Computed values

Compound & Case & Theory & Remark & Result \\
\hline
Al(N(CH3)2)3Cl adsorbed on Al/Cu-terminated η2-CuAl(001) (axes b < c < a) & - & rev-vdW-DF2 & - & shortest bond from adsorbate N to surface Al 2.04 Å; longest Al-N bond length within the adsorbate 1.98 Å; longest C-N bond length within the adsorbate 1.50 Å; Al-Cl bond length within the adsorbate 2.18 Å \\
amorphous In-Ga-O with In:Ga = 1:2 & Ga atom (bonded to 4 O; 2.84 Å from the defect) at an O vacancy (charge +2; the missing O was bonded to 1 In and 2 Ga; nearest metals Ga at 2.1 Å, Ga at 2.4 Å, Ga at 2.8 Å, In at 3.2 Å and Ga at 3.4 Å) & r2SCAN & not checked against measurements; a learned potential made the glass; includes a lasting rearrangement of the glass; without the cell's charged background, about 0.2 eV higher per unit of positive charge; with the core hole its sign may differ & initial-state Ga 1s binding-energy shift (relative to its element's mean in the defect-free film) 0.13 eV; initial-state Ga 1s binding-energy shift (relative to the same atom without the defect) 0.26 eV \\
RuCl4* + Al* → RuCl3* + AlCl* on Ru(0001) (13.8 Al/nm² precoverage) & 1.02 nm² cell & r2SCAN+rVV10//rev-vdW-DF2 & the same calculation in rev-vdW-DF2 missed its lab check on clean surfaces' barriers; the surface itself rearranges; the barrier may be too low, as DFT didn't follow the whole path & activation barrier from the separately adsorbed reactants 1.03 eV; energy of the transition state less that on the clean surface, both relative to the gas 1.18 eV \\
AlN & Ca$_{\mathrm{Al}}$-Y$_{\mathrm{Al}}$ associate, charge +1, spin 1, about Cs symmetry, nucleus: Ca with 5 N at 2.19 to 2.69 Å, part of the defect, 2.21 Å from the atom with the most spin & HSE06 & the sign means little, as η is near 1 & quadrupole coupling eQVzz/h of ⁴³Ca -3.96 MHz; field-gradient asymmetry η 0.97 \\
non-crystalline InGaZnO$_4$ formed by cooling at 270 kelvin per picosecond & Ga atom (neighbours O at 1.87, 1.87 and 1.91 Å; H at 1.51 Å; nearest metal In at 2.96 Å; 1.51 Å from the defect) at an O vacancy with one H 4.0 Å away (charge -1; as H on metal; the missing O was bonded to 2 In and 1 Ga; the metals nearest to the vacant site are Zn at 1.7 Å, In at 2.0 Å, In at 2.5 Å, Zn at 3.0 Å and Ga at 3.5 Å) & r2SCAN & not checked against measurements; a learned potential made the glass; it may ionize in a larger cell; metals trap two of the electrons, and in HSE06 such forms are almost never as stable as charge +1; without the cell's charged background, about 0.2 eV higher per unit of positive charge; with the core hole its sign may differ & initial-state Ga 1s binding-energy shift (relative to its element's mean in the defect-free film) 0.01 eV; initial-state Ga 1s binding-energy shift (relative to the same atom without the defect) -0.36 eV \\
GaAs & B$_{\mathrm{Ga}}$-O$_{\mathrm{As}}$ associate, charge 0, spin 1/2, about C3v symmetry & DD-PBE0 on HSE06 geometries & this charge is never the stable one & net spin on all the As atoms 0.17 electrons; net spin on all the B atoms 0.54 electrons; net spin on all the Ga atoms 0.26 electrons; net spin on all the O atoms 0.03 electrons \\
product complex of the gas-phase reaction CoCp2 + Si(NH2)4 → Co(NH2)Cp + Si(NH2)3(cyclo[CHCHCHCHCH]) & doublet; second reactant: a molecular model of an amino group; surface modeled: silicon nitride & ωB97X-D3(BJ) & - & Si-C distance (bond that the reaction forms) 2.02 Å; Si-C Mayer bond order (bond that the reaction forms) 0.80 \\
CH$_2$ on ethylbenzene-modified Mo(110) (1.7 ethylbenzene molecules nm⁻²) & 1.75 nm² cell, PhEt: ethylbenzene & rev-vdW-DF2 & the search may have missed a lower arrangement of the layer & net Bader charge on the adsorbate -0.85 e; work function change on adsorption -0.05 eV; highest harmonic wavenumber of the adsorbate 2921 cm-1 \\
Si dangling bond (backed by two O and one Si) with added NH2 near the interface of SiO2 on Si0.75Ge0.25(110) strained to Si & 1.4 Å into the amorphous SiO2 from interface 1 & r2SCAN & one site in one model; the site was built around H, so may be tight; a lower structure may be missing; not checked against measurements & passivation reaction energy (negative if exothermic) exchanging atoms with N2 molecules and H2 molecules (Fermi level at mid-gap of Si0.75Ge0.25) -2.91 eV; passivation reaction energy (negative if exothermic) from NH3, releasing 1/2 H2 (Fermi level at mid-gap of Si0.75Ge0.25) -1.92 eV \\
aqueous conversion of [CeF2(OH)(H2O)5]⁺ (dodecahedral, singlet) to [CeF2(OH)(H2O)3]⁺ (octahedral, singlet) & balanced by liquid water & LC-ωPBE-D3(BJ)/SMD//B3LYP-D4 with no outer waters & not checked against measurements & standard Gibbs energy change at 25 °C -18.3 kJ/mol \\
Pt(CH$_2$CHCH$_2$)$_2$ adsorbed on Si-terminated PtSi(011) (b < a < c) precovered with 15.8 Si nm⁻² & 1.58 nm² cell & RPBE//rev-vdW-DF2 & the same calculation in rev-vdW-DF2 missed its lab check on clean surfaces; the surface itself rearranges; the search may have missed a lower arrangement of the layer & adsorption energy (negative if bound) -1.56 eV \\
rutile-type TiO$_2$ with 1 Gd and 1 Ta substituted on the Ti sublattice per 16-formula-unit cell & lowest arrangement found, stress-free, space group Cm, the ideal rutile cell's axes a ≤ b & r2SCAN+rVV10 & not checked against measurements; the rutile cell can't hold a distortion that may lower it; functionals disagree on how polar it is; the cell is polar, so this may be a frozen ferroelectric's response; undoped rutile TiO2 comes out much too soft; includes local shifts around the defects & ionic polarization from formal charges 9.7 μC/cm² \\